crystal & system & theory & remark & min. Hf-O bond distance [angstrom] & length of the longest hafnium–oxygen bond [angstrom] & length of the Hf-Cl bond to the adsorbed species [angstrom] \\
\hline
hydroxylated m-HfO2(-111) slab with 2.3 singly coordinated and 2.3 bridge-bonded OH groups per nm² of surface & surface Hf atom (bonded to 6 O, and to Cl of the adsorbate; 1.9 Å below the adsorbate-free surface's top heavy atom; one of 2 alike) beside intact adsorbed MoOCl4, adsorbed at an areal density of 0.76/nm² & r²SCAN+rVV10 & partly dissociated, with a bond stretched by over 18%; a bond of the surface opens & 2.03 & 2.26 & 2.72 \\